Computed values

According to optB88-vdW//rev-vdW-DF2, direct dissociation of CH* to adsorbed C and adsorbed H over Pt(111) (remark: the same calculation in rev-vdW-DF2 missed its lab check) has a transition-state energy relative to the adsorbed reactant of 1.30 eV.
At the rev-vdW-DF2 level, the reaction Ru(PhEt)(chd)* → Ru(cyclo[CH2CHCHCHCHCH])(PhEt)* + H* on Ru(0001) precovered with 10.1 H per nm² (1.59 nm² cell, PhEt: ethylbenzene, chd: 1,3-cyclohexadiene) (remark: this method missed its lab check on clean surfaces' barriers; the search may have missed a lower arrangement of the layer) shows a transition-state energy relative to the adsorbed reactant of 1.18 eV and a transition-state destabilisation relative to the clean surface, both energies referenced to the gas (positive = less stable) of 0.36 eV.
At the r2SCAN+rVV10//rev-vdW-DF2 level, bond scission in CHCHCHCCH* to give CHCHCHC* and CH* on NiSi(010) with a mixed Ni–Si termination (axis convention b < a < c) (remark: the same calculation in rev-vdW-DF2 missed its lab check; the surface itself rearranges) shows a transition-state energy relative to the adsorbed reactant of 1.47 eV.
According to optB88-vdW//rev-vdW-DF2, the reaction Rh(cod)(Cp)* → Rh(cyclo[CCHCHCHCH])(cod)* + H* on Rh(111) precovered with 5.7 NH per nm² (1.57 nm² cell, cod: 1,5-cyclooctadiene) (remark: the same calculation in rev-vdW-DF2 missed its lab check on clean surfaces' barriers) has a transition-state energy relative to the adsorbed reactant of 0.96 eV.
According to r2SCAN+rVV10//rev-vdW-DF2, the reaction Al(iPr-amd)Cl* → AlCl* + iPr-amd* on Al-terminated θ-CuAl2(001) (iPr-amd: N,N'-diisopropylacetamidinate) (remark: the same calculation in rev-vdW-DF2 missed its lab check) has a transition-state energy relative to the adsorbed reactant of 0.92 eV.
At the rev-vdW-DF2 level, the loss of one H atom from adsorbed AlHF2 to the Al/Rh-terminated RhAl(110) surface, leaving AlF2* and H* (remark: this method missed its lab check) shows a transition-state energy relative to the adsorbed reactant of 0.03 eV and an apparent activation barrier, referenced to the gas-phase reactant of -2.60 eV.
According to rev-vdW-DF2, the reaction CCCHCC* → CCCCC* + H* on Al/Co-terminated CoAl(110) (remark: this method missed its lab check) has a transition-state energy relative to the adsorbed reactant of 1.65 eV.
At the rev-vdW-DF2 level, Mo(NH2)(HF)_ads → Mo(NH2)_ads + HF_ads on Mo2N(001) (β phase, Mo/N surface termination) (remark: this method missed its lab check; only an estimate, as no saddle converged) shows a transition-state energy relative to the adsorbed reactant of 0.28 eV.
According to rev-vdW-DF2, the cleavage of adsorbed SiH2F2 into adsorbed SiHF2 and one H adatom on the Si-terminated (021) face of TiSi2 in the C49 structure (lattice constants ordered a < c < b) (remark: this method missed its lab check) has a transition-state energy relative to the adsorbed reactant of 0.08 eV and an apparent activation barrier, referenced to the gas-phase reactant of -0.14 eV.
At the optB88-vdW//rev-vdW-DF2 level, the reaction Al(CH3CH(CH2)CH3)(N(CH3)2)* → Al(CH3CH(CH2)CH3)* + N(CH3)2* on Al-terminated γ-TiAl(110) (remark: the same calculation in rev-vdW-DF2 missed its lab check) shows a transition-state energy relative to the adsorbed reactant of 0.75 eV.
According to rev-vdW-DF2, the reaction NH2* → NH* + H* on Mo(110) precovered with 12.5 NH per nm² (1.12 nm² cell) (remark: this method missed its lab check on clean surfaces' barriers; the barrier may be too high, as the path starts above the reactants' lowest state) has a transition-state energy relative to the adsorbed reactant of 1.04 eV and a transition-state destabilisation relative to the clean surface, both energies referenced to the gas (positive = less stable) of 1.15 eV.
According to RPBE//rev-vdW-DF2, the reaction CCCH2O* → CCCHO* + H* on Cu(111) has a transition-state energy relative to the adsorbed reactant of 1.10 eV.
According to rev-vdW-DF2, the decomposition of surface-bound Si2H6 to 2 surface-bound SiH3 fragments on cobalt/silicon-terminated CoSi(100) (remark: this method missed its lab check; it probably has a faster way to split) has a transition-state energy relative to the adsorbed reactant of 0.52 eV and an apparent activation barrier, referenced to the gas-phase reactant of -1.74 eV.
According to r2SCAN+rVV10//rev-vdW-DF2, the reaction CH3N(CH)CH3* → CH3N(C)CH3* + H* on Al/Ni-terminated NiAl(110) (remark: the same calculation in rev-vdW-DF2 missed its lab check) has a transition-state energy relative to the adsorbed reactant of 0.73 eV.
According to r2SCAN+rVV10//rev-vdW-DF2, the elementary step AlH2Cl* + * → AlHCl* + H* on Ir(111) (remark: the same calculation in rev-vdW-DF2 missed its lab check; a bond is so stretched that an adsorbate may be little more than its pieces) has a transition-state energy relative to the adsorbed reactant of 0.18 eV.
According to optB88-vdW//rev-vdW-DF2, the fragmentation of adsorbed CH2CN into CH2 and CN adspecies on Si-terminated TaSi2(10-12) (remark: the same calculation in rev-vdW-DF2 missed its lab check; the surface itself rearranges) has a transition-state energy relative to the adsorbed reactant of 0.39 eV.
According to RPBE//rev-vdW-DF2, the reaction Al(N(CH3)2)(C2H5)2* → Al(N(CH3)2)(C2H5)* + C2H5* on Al/Sc-terminated Al3Sc(111) has a transition-state energy relative to the adsorbed reactant of 0.54 eV and an apparent activation barrier, referenced to the gas-phase reactant of 0.24 eV.
At the r2SCAN+rVV10//rev-vdW-DF2 level, SiH2Cl2_ads → SiH2Cl_ads + Cl_ads on silicon-terminated Mo5Si3(110) (remark: the same calculation in rev-vdW-DF2 missed its lab check; it probably has a faster way to split) shows a transition-state energy relative to the adsorbed reactant of 1.18 eV and an apparent activation barrier, referenced to the gas-phase reactant of -0.32 eV.
At the RPBE//rev-vdW-DF2 level, the Ta(CH3NCH2)_ads → Ta_ads + CH3NCH2_ads step on the Al-terminated Al3Ta(110) surface shows a transition-state energy relative to the adsorbed reactant of 1.44 eV.
At the optB88-vdW//rev-vdW-DF2 level, HCl* dissociation to Cl* and H* on the Co(0001) surface (remark: the same calculation in rev-vdW-DF2 missed its lab check; the path may rise further; only an estimate, as no saddle converged) shows a transition-state energy relative to the adsorbed reactant of 0.12 eV and an apparent activation barrier, referenced to the gas-phase reactant of -0.14 eV.
According to rev-vdW-DF2, the loss of one H atom from adsorbed CH3CH(CH2)CH3 to the Al/Ir-terminated IrAl(110) surface, leaving CH3CH(CH2)CH2* and H* (remark: this method missed its lab check) has a transition-state energy relative to the adsorbed reactant of 0.47 eV.